{"formula": "free-standing (001) slab of antipolar orthorhombic (Pbca) ZrO2 with 6 cation layers", "case": "orientation indexed to a 10.1 × 5.3 × 5.1 Å cell, clean slab, 1 substitutional Si at Zr sites in each 53 Å² lateral cell, dopants one cation layer below the surface", "xc": "PBEsol on r2SCAN+rVV10 geometries", "remark": "not checked against measurements", "energy to dissolve Si, consuming low cristobalite and producing monoclinic ZrO2 [eV per Si]": 0.645, "dopant-induced shift in the vacuum-level step ΔE_vac (dopant side minus far side) [eV]": 0.90}
{"formula": "T-phase (P42/nmc) Hf0.5Zr0.5O2 (101) film with 6 layers of metal ions and vacuum on both sides", "case": "indexed on a 3.6 × 3.6 × 5.2 Å cell, Hf and Zr in alternate planes, 1×2 cell, bare, doped with 1 Si for Hf per 90 Å² cell, dopants in the middle layers", "xc": "PBEsol on r2SCAN+rVV10 geometries", "remark": "not checked against measurements", "energy to dissolve Si, consuming low cristobalite and producing monoclinic HfO2 [eV per Si]": 0.655}